Calculated properties

Si0.96875Sn0.03125/Si0.375Ge0.625 on Si(001) by HSE06+SOC -> conduction band discontinuity ΔE_c (positive if higher in Si0.375Ge0.625) 0.239 eV, valence band discontinuity ΔE_v (positive if higher in Si0.96875Sn0.03125) -0.517 eV, calculated energy gap of Si0.96875Sn0.03125 0.971 eV, calculated energy gap of Si0.375Ge0.625 0.693 eV
Fm-3m Pt(100) on Ia-3 Lu2O3(110), fit 3 by r²SCAN+rVV10 -> shortest interfacial contact distance 2.05 Å, interface dipole potential 2.13 eV
ZrSi on GaP(001) by r²SCAN with HSE06 band edges (remark: this method failed a lab check: a barrier's change between two contacts on one III–V crystal; this method failed a lab check: a barrier's change between two nitrides or other such compounds on Si or Ge) -> electron injection barrier 1.05 eV, hole injection barrier 1.19 eV
film of Pbcn Mo2C(101) on P42/nmc ZrO2(101) by r²SCAN+rVV10 with HSE06 band edges (remark: this method failed a lab check: a barrier's change between two metals on one substrate) -> electron injection barrier 1.91 eV, hole injection barrier 3.78 eV
P63/mmc Ti2AlC(0001) on Fm-3m Al(111) by r²SCAN+rVV10 -> separation work 3.68 J/m², shortest interfacial contact distance 2.63 Å, Φ(Ti2AlC) − Φ(Al) 0.707 eV
Fdd2 Ba3P4(110)/P42/mnm GeO2(110) heterojunction by r²SCAN+rVV10 with HSE06 band edges -> valence band discontinuity ΔE_v (positive if higher in Ba3P4) 3.64 eV, conduction band discontinuity ΔE_c (positive if higher in Ba3P4) 0.956 eV
Cu2CdIn2Se5 [Cm] by r2SCAN -> mass per unit volume 5.65 g/cm^3, decomposition energy (negative if stable) 12 meV per atom, cohesive energy of the solid 3.22 eV per atom, DOS at E_F 0.00 per eV per atom
P213 CoSi(100)/Fm-3m LiBr(100) junction by r²SCAN+rVV10 (remark: this method failed a lab check: work of separation) -> separation work 0.439 J/m²
Pnma GdGaO3(100)/F-43m InP(110) heterojunction by r²SCAN+rVV10 with HSE06 band edges (remark: 4f levels left out) -> valence band discontinuity ΔE_v (positive if higher in GdGaO3) -2.47 eV, conduction band discontinuity ΔE_c (positive if higher in GdGaO3) 1.98 eV
I4/mcm CsN3(110)/R-3c Al2O3(0001) junction by r²SCAN+rVV10 -> separation work 0.895 J/m², shortest interfacial contact distance 1.89 Å, interface dipole potential -2.05 eV
P63mc ZnO(0001)A/R-3m AgScO2(0001) junction by r²SCAN+rVV10 -> separation work 1.71 J/m², shortest interfacial contact distance 2.06 Å, interface dipole potential 1.25 eV
4H-SiC channel with an a-Ti0.8Si0.2O2 dielectric by dielectric-dependent PBE0 (remark: a learned potential made the glass) -> calculated electronic band gap of the insulating layer 5.25 eV